Computed values

When iridium at the silicon position in beta-silicon nitride [No. 176] (spin-polarized, total moment 1 μB at charge state 0 and 2 μB at charge state -1) is calculated with DD-r2SCAN (remark: the spin is unsure), the transition level above valence band (0/-1) is 3.18 eV and the transition level below conduction band (0/-1) is 3.77 eV.

We ran HSE06 ΔSCF on r2SCAN geometries on an interstitial carbon atom in α-quartz silicon dioxide (charge +2, atom: O with 1 C at 1.28 Å and 1 Si at 1.73 Å, 1.3 Å from the defect) (remark: such values missed their lab check; metastable, as the same atoms form a lower defect) and found that its core-level O 1s binding-energy shift (relative to the perfect crystal) is 3.84 eV.

When the TiCl3(NH3)⁺ + Cl + 2e⁻ channel in electron ionization of gaseous TiCl4(NH3) is calculated with PBE0-D3(BJ)//ωB97X-D3(BJ) (remark: not checked against measurements), the thermochemical threshold energy at 0 K is 10.57 eV.

We ran HSE06 ΔSCF on a Zn atom (bonded to 4 O at 1.90 to 2.19 Å; 3.5 Å from the defect's centre; 0.4 Å into the amorphous InGaZn4O7 from the interface) at an O vacancy with added 2 H (charge +4; 1.6 Å into the amorphous Al2O3 from the interface) in a stack of amorphous InGaZn4O7 capped with amorphous Al2O3 (remark: atoms' shifts narrowly missed their lab check; one small model of the interface; includes a wider rearrangement of the stack; atoms move off their sites; the passivant doesn't stay bonded at the defect) and found that its core-level Zn 2p binding-energy shift (relative to the same atom without the defect) is 1.84 eV.

We ran ωB97X-D3(BJ) on gaseous TaF3Cl2⁻ (doublet, anion of: dichlorotrifluorotantalum) and found that its highest Hirshfeld spin population on one F atom is 0.04 and its Hirshfeld spin population on each Cl atom is 0.06.

When the gas-phase dissociative ionization e⁻ + P2H4 → PH2⁺ + PH2 + 2 e⁻ (parent molecule: diphosphane) is calculated with PBE0-D3(BJ)//ωB97X-D3(BJ) (remark: not checked against measurements), the thermochemical threshold energy at 0 K is 12.40 eV.

When nitrogen at the tellurium position in alpha-antimony tritelluride (6c site, 3 Sb neighbors, mean distance 3.00 Å, chemical potentials giving the lowest formation energy: Δμ(N) = -1.03 eV, Δμ(Te) = -0.22 eV (elemental references)) is calculated with r2SCAN+rVV10 with HSE06 band edges (remark: an unsure finite-size correction; not checked against measurements), the formation energy with Fermi level at valence band top (charge -1) is 3.01 eV and the formation energy with Fermi level in mid gap is 2.79 eV.

We ran GGA-PBEsol on CsCl-type CaPd (geometry optimized at the r²SCAN level) and found that its mean Fermi velocity is 7.52 ×10⁵ m/s.

When the L12 Al3Sc(111) / CsCl-type RhAl(110) junction (bottom-to-top order, 5:12 surface-cell match, maximum strain 1.5%, 19° twist between close-packed rows of successive crystals) is calculated with r²SCAN (remark: an idealized interface), the interlayer spacing (between the lower Al3Sc and the upper RhAl) is 2.37 Å, the shortest Al-Al distance (between the lower Al3Sc and the upper RhAl) is 2.60 Å, the shortest Al-Rh distance (between the lower Al3Sc and the upper RhAl) is 2.47 Å, the shortest Sc-Al distance (between the lower Al3Sc and the upper RhAl) is 2.72 Å and the shortest Sc-Rh distance (between the lower Al3Sc and the upper RhAl) is 2.61 Å.

We ran ωB97M(2)//PBE0-D3(BJ) on the gas-phase reaction GaMe2(OiPr) → GaMe2(OH) + propene (remark: not checked against measurements) and found that its activation enthalpy at 298 K (one step) is 260.2 kJ/mol.

When a Zn atom (bonded to 4 O; 3.97 Å from the defect) at interstitial H (charge +1; as a hydroxyl; nearest metals Zn at 2.3 Å, In at 2.4 Å, In at 2.5 Å, Zn at 2.6 Å and In at 3.0 Å) in amorphous In-Ga-Zn oxide (In:Ga:Zn = 5:1:6) is calculated with r²SCAN (remark: not checked against measurements; a learned potential made the glass; without the cell's charged background, about 0.2 eV higher per unit of positive charge; with the core hole its sign may differ), the initial-state Zn 1s binding-energy shift (relative to its element's mean in the defect-free film) is -0.10 eV and the initial-state Zn 1s binding-energy shift (relative to the same atom without the defect) is 0.04 eV.

We ran B3LYP-D4/C-PCM on the intermediate in the aqueous cleavage of the Si-H bond of Si(OH)-H on an edge of a ten-atom cage cut from silicon and capped with H, as on a (100) face (a cluster model of silicon) by OH⁻ (3 further explicit waters, etchant at 1 mol/L, associative path; at this point: adduct) and found that its Si-H distance (bond to the leaving group) is 1.503 Å.

When an N atom (bonded to 2 Si at 1.69 to 1.70 Å and 1 Ga at 1.92 Å; 1.1 Å into the amorphous Si3N4 from the interface at the metal face (0001) of Al0.25Ga0.75N) in a stack of Si3N4 on polar Al0.25Ga0.75N surfaces is calculated with HSE06 ΔSCF (remark: atoms' shifts narrowly missed their lab check; one small model of the interface; includes this model's interface dipole), the core-level N 1s binding-energy shift (relative to the mean line inside the Al0.25Ga0.75N) is -0.42 eV.

We ran rev-vdW-DF2 on loss of one I atom from adsorbed SiClI2 to the surface, forming SiClI* and I*, on Si-terminated NbSi2(10-12) (remark: not checked against measurements) and found that its reaction energy (each species adsorbed separately) is -0.51 eV.

We ran transition-state theory on rev-vdW-DF2//r2SCAN+rVV10 on the reaction SiH2CH3* → SiH* + CH4(g) (elimination from an adsorbed fragment; the group's CH3 leaves with one of its own H atoms) at the two atoms of one dimer (Ge-SiH2CH3 and Ge-H) on 2×1-reconstructed Ge(001), otherwise H-terminated (lateral cell area of 2.56 nm²) (remark: not checked against measurements) and found that its log10 of the rate constant of crossing the barrier in s⁻¹ (from the start of the path, 300 °C) is -9.6, its log10 of the rate constant of crossing the barrier in s⁻¹ (from the start of the path, 400 °C) is -6.2 and its log10 of the rate constant of crossing the barrier in s⁻¹ (from the start of the path, 500 °C) is -3.7.

When substitutional Be on the Ag site at the (111) intrinsic stacking fault in Ag [Fm$\bar{3}$m] (relative to its site in the bulk) is calculated with RPBE on rescaled r2SCAN geometries (VASP) (remark: not checked against measurements), the site energy (1.2 Å from the fault's middle, in hexagonal stacking) is -0.002 eV and the site energy (3.6 Å from the fault's middle, in cubic stacking) is 0.007 eV.